Task: estimate the DFT (r2SCAN) result for LaAuGa (C2/m, monoclinic).
Answer: interband ε2 at 3 eV 7.6 and interband ε2 at 5 eV 8.0